Q: What does RPBE on r2SCAN+rVV10 geometries give for a shorted capacitor of polar (Pca21) Hf0.5Zr0.5O2 (111) between Ru(0001) electrodes (6 cation planes thick, ordered alloy, hcp Ru strained to fit the film, abrupt single-domain model, polarization counted from cubic fluorite, with 1/2 N added for each outermost cation at its top interface) (remark: not checked against measurements)?
A: The polarisation-induced change in mean electron barrier Δφ_n (both interfaces, up state minus down state) is -0.05 eV and the energy of the up-polarized state relative to the down-polarized state is -0.37 J m⁻².

Task: estimate the PBE0-D3(BJ)//ωB97X-D3(BJ) result for the gas-phase dissociation SnF4(OH2) → SnF4 + H2O (remark: not checked against measurements).
Answer: bond dissociation energy (BDE) at 0 K 0.68 eV

Q: What does rev-vdW-DF2 give for SiF4 on Ir(211) (remark: this method missed its lab check on binding energies)?
A: The ΔG_ads (harmonic approximation, 200 °C, 10 Pa) is 0.83 eV, the ΔG_ads (harmonic approximation, 300 °C, 10 Pa) is 1.04 eV and the ΔG_ads (harmonic approximation, 400 °C, 10 Pa) is 1.24 eV.

Q: What does RPBE give for a Ni cluster of 6 atoms on θ-TaN(0001) with the next N layer fully replaced by NH (putative global minimum, unreacted with the surface) (remark: the same calculation in r2SCAN+rVV10 missed its lab check; a much lower form may have been missed; a larger cell may hold a lower, longer shape; rests on an intact structure that is metastable against reacting with the surface; an idealized termination)?
A: The fragmentation energy, N → 3 + 3 atoms, both fragments adsorbed is 1.77 eV.

Q: What does HSE06 give for the F-decorated •Si≡Si_3 center in the near-interface region of a SiO2/Si(001) stack (0.8 Å deep in Si, measured from interface 2) (remark: one site in one model; shallow levels aren't counted; a lower structure may be missing)?
A: The equilibrium charge state for any Fermi level position in the Si gap is 0.00 e.

Task: estimate the HSE06 on r2SCAN geometries result for an O atom (bonded to 1 In and 3 Zn; 3.32 Å from the defect) at an O vacancy (charge 0; the missing O was bonded to 1 In, 1 Ga and 2 Zn; nearest metals Ga at 1.5 Å, In at 1.9 Å, Zn at 2.2 Å, Zn at 2.5 Å and In at 3.5 Å) in amorphous phase of InGaZnO4 (270 K/ps quench) (remark: such values missed their lab check; a learned potential made the glass).
Answer: oxygen-17 quadrupolar coupling C_Q 2.88 MHz

Q: What does PBEsol on rescaled r2SCAN geometries give for N at an interstitial site (N_i) in CuAl2 (copper dialuminide) (No. 140) (NH3 and H2 partial pressures of 1 bar each, compound formation neglected) (remark: not checked against measurements; beyond the dilute limit, so only a formal value)?
A: The log₁₀ solubility of N (N/host atomic ratio) at 100 °C is 5.7, the log₁₀ solubility of N (N/host atomic ratio) at 400 °C is 3.4 and the log₁₀ solubility of N (N/host atomic ratio) at 800 °C is 2.6.

Q: What does PBE0-D3(BJ) give for gaseous AsMe2(OH)?
A: The μ is 0.88 D, the HOMO energy level is -6.85 eV, the calculated HOMO–LUMO gap is 6.57 eV, the ZPVE is 229.6 kJ/mol, the S°(298 K) is 341 J/(mol K) and the harmonic ν̃ of the most intense IR band is 1025 cm-1.

Q: What does HSE06 give for the vacancy–Mg complex (Vac_Zn–Mg_Zn) in wurtzite zinc oxide (No. 186) (charge 0, spin 1, about C1 symmetry, nucleus: Zn with 4 O at 1.93 to 2.01 Å, 2.01 Å from the atom with the most spin) (remark: the isotropic part lacks core polarization)?
A: The ⁶⁷Zn A-tensor principal value closest to zero is -6.89 MHz, the ⁶⁷Zn principal hyperfine coupling constant (intermediate in magnitude) is -9.98 MHz and the largest-magnitude principal value of the ⁶⁷Zn hyperfine tensor is -10.4 MHz.

Task: estimate the r2SCAN-D4//ωB97X-D3(BJ) result for the gas-phase reaction AlCl3 + N2H4 → Al(NH2NH)Cl2 + HCl.
Answer: enthalpy change of the reaction at 298 K 37.5 kJ/mol

Task: estimate the harmonic transition-state theory on optB88-vdW//rev-vdW-DF2 result for the reaction SiH(CH3)2* → Si(CH3)2* + H* on W(110) (remark: the same calculation in rev-vdW-DF2 missed its lab check on barriers).
Answer: log10(k_f/s⁻¹) at 200 °C 11.7, log10(k_f/s⁻¹) at 300 °C 12.0, log10(k_f/s⁻¹) at 400 °C 12.2 and log10(k_rev/s⁻¹) at 300 °C, per site at unit coverages 10.4

Task: estimate the r2SCAN+rVV10 result for the reaction O-H* + MoCl5 → O-MoCl4* + HCl at a full inhibitor layer of butanethiol (bound by BuSH + OH* → C4H9S* + H2O; 3.1 per nm²) on a-Ta2O5 with a surface OH coverage of 4.7 per nm² (1.27 nm² supercell) (remark: not checked against measurements; from a constrained structure, not a true saddle; one patch of a glass that a learned potential made; other bonds change too; the reference layer relaxed to a lower form; the slab has a lower form).
Answer: apparent barrier (transition state vs. separated reactants) -0.51 eV and change in transition-state energy due to the inhibitor (inhibited − uninhibited, most favorable site on each) 1.63 eV

Q: What does HISS give for an O vacancy in amorphous In-Zn oxide (In:Zn = 1:2) (156-atom sample no. 4, Fermi level at the conduction band minimum, against ½O2) (remark: a learned potential made the glass; not checked against measurements)?
A: The ΔE_f of the most stable configuration among the sites, q = +2 is 2.28 eV and the ΔE_f of the most stable configuration among the sites, q = 0 is 2.84 eV.

Q: What does PBE0-D3(BJ)//ωB97X-D3(BJ) give for gaseous GaMe2(OCH2CF3) (name: dimethyl(2,2,2-trifluoroethoxo)gallium) (remark: not checked against measurements)?
A: The first vertical ionization energy is 9.77 eV, the adiabatic ionisation energy is 8.95 eV, the EA_ad is 0.36 eV and the negative-ion vertical detachment energy is 1.42 eV.

Task: estimate the LAK + a wind-force scattering model result for the jump of one solute Sb atom into a neighboring Nb vacancy in Nb (Im-3m) (2.86 Å jump with fractional vector 0.5, 0.5, 0.5) (remark: the same calculation in r2SCAN missed its lab check; its sign is often wrong in transition metals).
Answer: wind effective charge–resistivity product K for current along the hop direction (negative if the atom is pushed with the electrons) 95 μΩ·cm

Q: What does HSE06 on r2SCAN geometries give for an O atom (bonded to 3 Zn; 3.87 Å from the defect) at an O vacancy holding two H (charge 0; as two H on metals; the missing O was bonded to 2 Ga and 1 Zn; nearest metals Ga at 1.8 Å, Zn at 1.9 Å, Ga at 2.2 Å, Zn at 3.2 Å and Ga at 3.2 Å) in amorphous Ga-Zn oxide (Ga:Zn = 1:1) (remark: such values missed their lab check; a learned potential made the glass)?
A: The oxygen-17 quadrupolar coupling C_Q is 4.75 MHz.

Task: estimate the RPBE result for chlorine replacing ruthenium in ruthenium aluminide (Pm-3m) (remark: not checked against measurements).
Answer: ΔE_f relative to the most stable Cl site (Ru-rich limit set by E_f = 0 for a native defect) 0.45 eV, ΔE_f relative to the most stable Cl site (Al-rich limit set by E_f = 0 for a native defect) 0.00 eV and relative formation energy of Cl (most stable site = 0) at chemical potentials midway between the two limits 0.00 eV

Q: What does HSE06 give for a vacancy of Al next to interstitial H in wurtzite AlN (P63mc) (charge -1, spin 1/2, about Cs symmetry, nucleus: H with 1 N at 1.03 Å, part of the defect, 2.65 Å from the atom with the most spin)?
A: The ¹H A-tensor principal component of least magnitude is -2.89 MHz, the ¹H principal hyperfine coupling constant (intermediate in magnitude) is -3.33 MHz and the ¹H principal hyperfine coupling constant (largest in magnitude) is 8.54 MHz.

Q: What does r2SCAN+rVV10 give for a surface Ga atom (bonded to 4 O; 0.4 Å below the surface's top heavy atom; one of 4 alike) of adsorbate-free β-Ga2O3(010) (remark: the surface is metastable, as it has a lower form)?
A: The d_min(Ga–O) is 1.77 angstrom and the longest Ga–O bond length is 1.92 angstrom.

Q: What does ωB97M-V//r2SCAN+rVV10 give for a full inhibitor layer of butylphosphonic acid (bound by BuPO3H2 + OH* → PC4H10O3* + H2O) on amorphous MoO3 with 4.1 OH per nm² (a model of molybdenum's native oxide) (1.46 nm² cell, 3.4 molecules per nm²) (remark: r2SCAN+rVV10 missed its lab check on layers' densities and losses; one patch of a glass that a learned potential made; sensitive to the site; some protons have moved)?
A: The average ΔE of reaction per molecule is -0.79 eV and the reaction energy of re-inserting the least stable molecule into the layer is -0.97 eV.

Task: estimate the r2SCAN result for the twin lamella three spacings thick on (111) in Cu (Fm-3m) (both faces together) (remark: not checked against measurements).
Answer: planar fault energy 48.5 mJ/m² and unrelaxed fault energy 48.9 mJ/m²

Task: estimate the optB88-vdW//r2SCAN+rVV10 result for the reaction Mo(C6H6)2 → Mo(C6H6)* + C6H6 on Cu2O(100) with bridging OH at an areal density of 5.6/nm², standing in for copper's native oxide (1.43 nm² supercell) (remark: r2SCAN+rVV10 missed its lab check on barriers; a higher saddle may lie on the way; a lower path may exist; an unconfirmed saddle; its electronic state is in doubt).
Answer: barrier height measured from the adsorbed state 1.56 eV

Task: estimate the rev-vdW-DF2 result for single W atom on unsupported 1H-phase TaS2 monolayer with one substitutional O at an upper-face S site (remark: not checked against measurements).
Answer: energy barrier for penetration through the sheet from above, measured from the landing site 2.78 eV and through-sheet diffusion barrier from below, starting at the landing site 3.03 eV

Q: What does r2SCAN give for F-43m 3C-SiC with 1.56% Al occupancy of the C site (7.6×10²⁰ cm⁻³) (neutral dopants arranged periodically, fixed undoped r2SCAN cell, without spin-orbit interaction) (remark: not checked against measurements)?
A: The calculated bandgap shift upon doping, measured between the host-like band edges is 0.125 eV.

Task: estimate the ωB97X-D3(BJ) result for gaseous PF2⁻ (singlet, anion of: phosphorus difluoride).
Answer: central atom–ligand distance d(P–F) 1.681 angstrom and angle between two P–F bonds 95 °

Task: estimate the HSE06-D3(BJ)//r2SCAN+rVV10 result for the reaction In* + PMe3(g) → In(PMe3)* at a top In atom (originally bonded to 3 O and 3 F) on fluorinated bixbyite In2O3(111) with 3.4 F/nm² (1.78 nm² surface cell) (remark: not checked against measurements; a state may be metastable).
Answer: reaction energy for uptake of the ligand -1.43 eV

Task: estimate the harmonic transition-state theory on rev-vdW-DF2 result for cleavage of the Ni–CH3N(CH2)CH2CH2N(CH3)CH3 bond in adsorbed Ni(CH3N(CH2)CH2CH2N(CH3)CH3)Cl2, yielding NiCl2* + CH3N(CH2)CH2CH2N(CH3)CH3*, on Ni/Si-terminated NiSi(111) (remark: this method missed its lab check on barriers; the barrier may be far too high, as the path may not begin at the reactant's lowest pose; no saddle, as the path falls straight to the products).
Answer: log10(k_f/s⁻¹) at 200 °C 9.1, log10(k_f/s⁻¹) at 300 °C 9.6, log10(k_f/s⁻¹) at 400 °C 10.0 and log10(k_rev/s⁻¹) at 300 °C, per site at unit coverages 7.7

Task: estimate the rev-vdW-DF2 on r2SCAN+rVV10 geometries result for single Ag adatom on freestanding single-layer h-BN with an B-centred tetravacancy (central B and its three neighbours removed) (remark: the same calculation in r2SCAN+rVV10 missed its lab check).
Answer: binding energy at the global-minimum site with respect to the free atom, positive if bound 0.57 eV, E_TS − E_free atom for penetration through the sheet -0.58 eV, energy relative to an adatom on the pristine sheet at its deepest site -0.39 eV and transition-state energy of through-layer migration, adatom on the pristine layer as reference -0.40 eV

Task: estimate the HSE06 on r2SCAN+rVV10 geometries result for Y-doped m-Hf0.5Zr0.5O2 (P21/c), 6.25 cat% Y, with 1.56% compensating O vacancies (0 GPa, Hf15Zr15Y2O63 quasirandom supercell, single configuration) (remark: not checked against measurements).
Answer: E − E_Pca2_1 -59.2 meV per formula unit

Task: estimate the scalar-relativistic CCSD(T) result for a pair of neutral Zn and Zr atoms in vacuum (lowest-lying state found, measured from the free-atom dissociation limit) (remark: not checked against measurements).
Answer: V(r = 0.9 Å) 202.6 eV, V(r = 1 Å) 128.9 eV, V(r = 1.1 Å) 83.83 eV, V(r = 1.2 Å) 55.28 eV, V(r = 1.3 Å) 37.00 eV and V(r = 1.4 Å) 24.94 eV

Q: What does r2SCAN + spin-orbit coupling give for B2 CuBe (remark: not checked against measurements)?
A: The ρλ at constant λ is 6.35 ×10⁻¹⁶ Ω m².

Task: estimate the PBEsol on r2SCAN geometries result for Au_Ta in a-Ta36Si14N50 (averaged over sites) (remark: not checked against measurements; a learned potential made the glass; the glass settled further at some sites; only 1 site gave a value).
Answer: substitutional formation energy referenced to bulk Au and bulk Ta 2.82 eV